adsorbate-free AlAs(110), neutral B atom on Al's site, 1.36 nm² slab cell | ωB97M-V//r²SCAN+rVV10 (remark: r2SCAN+rVV10 missed its lab check) | segregation energy, 6th atomic layer → first (top) atomic layer (negative = favourable) -0.32 eV | segregation energy, 6th atomic layer → 2nd atomic layer (negative = favourable) -0.06 eV | segregation energy, 6th atomic layer → 3rd atomic layer (negative = favourable) -0.04 eV | layer-6-to-layer-4 segregation energy, negative values favour segregation -0.03 eV
adsorbate-free GaP(110), neutral Te atom on P's site, 1.25 nm² slab cell | HSE06-D3(BJ)//r²SCAN+rVV10 (remark: r2SCAN+rVV10 missed its lab check; its electronic state is in doubt; may include the trapping of the dopant's carrier) | segregation energy, 6th atomic layer → first (top) atomic layer (negative = favourable) -1.36 eV | segregation energy, 6th atomic layer → 2nd atomic layer (negative = favourable) -0.40 eV | segregation energy, 6th atomic layer → 3rd atomic layer (negative = favourable) -0.44 eV | layer-6-to-layer-4 segregation energy, negative values favour segregation -0.25 eV
adsorbate-free InP(110), neutral Ge atom on In's site, 1.47 nm² slab cell | RPBE//r²SCAN+rVV10 (remark: r2SCAN+rVV10 missed its lab check; may include the trapping of the dopant's carrier) | segregation energy, 6th atomic layer → first (top) atomic layer (negative = favourable) -0.52 eV | segregation energy, 6th atomic layer → 2nd atomic layer (negative = favourable) -0.17 eV | segregation energy, 6th atomic layer → 3rd atomic layer (negative = favourable) -0.14 eV | layer-6-to-layer-4 segregation energy, negative values favour segregation 0.00 eV
Cl-terminated Si(110), neutral Te atom on Si's site, 1.25 nm² slab cell | HSE06-D3(BJ)//r²SCAN+rVV10 (remark: r2SCAN+rVV10 missed its lab check; includes the strain of a crowded layer) | segregation energy, 6th atomic layer → first (top) atomic layer (negative = favourable) -1.18 eV | segregation energy, 6th atomic layer → 2nd atomic layer (negative = favourable) -0.21 eV | segregation energy, 6th atomic layer → 3rd atomic layer (negative = favourable) 0.09 eV | layer-6-to-layer-4 segregation energy, negative values favour segregation -0.03 eV
adsorbate-free GaAs(110), neutral Ge atom on Ga's site, 1.35 nm² slab cell | r²SCAN+rVV10 (remark: this method missed its lab check) | segregation energy, 6th atomic layer → first (top) atomic layer (negative = favourable) -0.89 eV | segregation energy, 6th atomic layer → 2nd atomic layer (negative = favourable) -0.26 eV | segregation energy, 6th atomic layer → 3rd atomic layer (negative = favourable) -0.20 eV | layer-6-to-layer-4 segregation energy, negative values favour segregation -0.06 eV